{"formula": "monoclinic Sc4CoPd", "sg": "#15", "xc": "r2SCAN", "electrons per atom (filled shells, Sc 3d)": 1.8, "band centre from the Fermi level (filled shells, Sc 3d) [eV]": -1.66, "electrons per atom (filled shells, Co 3d)": 7.9, "band centre from the Fermi level (filled shells, Co 3d) [eV]": -2.03, "electrons per atom (filled shells, Pd 4d)": 9.3, "band centre from the Fermi level (filled shells, Pd 4d) [eV]": -3.78}
{"formula": "ZnSnP2O7", "sg": "P-1", "xc": "r2SCAN", "electrons per atom (filled shells, Zn 3d)": 10, "band centre from the valence band top (filled shells, Zn 3d) [eV]": -5.71, "electrons per atom (filled shells, Sn 5s)": 1.7, "band centre from the valence band top (filled shells, Sn 5s) [eV]": -3.63, "electrons per atom (filled shells, Sn 5p)": 1.0, "band centre from the valence band top (filled shells, Sn 5p) [eV]": -4.58}
{"formula": "orthorhombic Ru2Rh", "sg": "#63", "xc": "r2SCAN", "electrons per atom (filled shells, Ru 4d)": 7.1, "band centre from the Fermi level (filled shells, Ru 4d) [eV]": -3.36, "electrons per atom (filled shells, Rh 4d)": 8.1, "band centre from the Fermi level (filled shells, Rh 4d) [eV]": -3.42}
{"formula": "monoclinic Y6InP2Se3", "sg": "#12", "xc": "r2SCAN", "electrons per atom (filled shells, Y 4d)": 2.0, "electrons per atom (filled shells, In 5s)": 1.2, "band centre from the Fermi level (filled shells, In 5s) [eV]": -5.58, "electrons per atom (filled shells, In 5p)": 2.5, "band centre from the Fermi level (filled shells, In 5p) [eV]": -1.23, "electrons per atom (filled shells, P 3p)": 4.0}
{"formula": "La2IrSn", "sg": "Cmcm", "xc": "r2SCAN", "electrons per atom (filled shells, La 5d)": 2.1, "band centre from the Fermi level (filled shells, La 5d) [eV]": -2.33, "electrons per atom (filled shells, La 4f)": 0.2, "band centre from the Fermi level (filled shells, La 4f) [eV]": -1.99, "electrons per atom (filled shells, Ir 5d)": 8.0, "band centre from the Fermi level (filled shells, Ir 5d) [eV]": -2.71}
{"formula": "W4Rh5Cu", "sg": "Pmmm", "xc": "r2SCAN", "electrons per atom (filled shells, W 5d)": 4.8, "band centre from the Fermi level (filled shells, W 5d) [eV]": -3.08, "electrons per atom (filled shells, Rh 4d)": 8.2, "band centre from the Fermi level (filled shells, Rh 4d) [eV]": -3.24, "electrons per atom (filled shells, Cu 3d)": 9.7, "band centre from the Fermi level (filled shells, Cu 3d) [eV]": -2.86}
{"formula": "hexagonal ZrOsAs", "sg": "#189", "xc": "r2SCAN", "electrons per atom (filled shells, As 4p)": 3.6, "band centre from the Fermi level (filled shells, As 4p) [eV]": -5.29}
{"formula": "orthorhombic Ba2Zn5Sn", "sg": "#63", "xc": "r2SCAN", "electrons per atom (filled shells, Ba 5p)": 6.0, "band centre from the Fermi level (filled shells, Ba 5p) [eV]": -13.50, "electrons per atom (filled shells, Zn 3d)": 10, "band centre from the Fermi level (filled shells, Zn 3d) [eV]": -7.30, "electrons per atom (filled shells, Sn 5s)": 1.7, "band centre from the Fermi level (filled shells, Sn 5s) [eV]": -6.92}
{"formula": "Rb5AuBi2", "sg": "R-3m", "xc": "r2SCAN+rVV10", "electrons per atom (filled shells, Bi 6p)": 4.5, "band centre from the valence band top (filled shells, Bi 6p) [eV]": -0.82}
{"formula": "hexagonal Ca7Cu3", "sg": "#186", "xc": "r2SCAN", "electrons per atom (filled shells, Cu 3d)": 9.9, "band centre from the Fermi level (filled shells, Cu 3d) [eV]": -2.95}
{"formula": "tetragonal LaAuZn3", "sg": "#107", "xc": "r2SCAN", "electrons per atom (filled shells, Zn 3d)": 10, "band centre from the Fermi level (filled shells, Zn 3d) [eV]": -7.37}
{"formula": "cubic RbMgBO3", "sg": "#198", "xc": "r2SCAN", "electrons per atom (filled shells, Rb 4p)": 6.0, "band centre from the valence band top (filled shells, Rb 4p) [eV]": -8.63, "electrons per atom (filled shells, B 2p)": 1.1, "band centre from the valence band top (filled shells, B 2p) [eV]": -3.59, "electrons per atom (filled shells, O 2p)": 5.2, "band centre from the valence band top (filled shells, O 2p) [eV]": -2.02}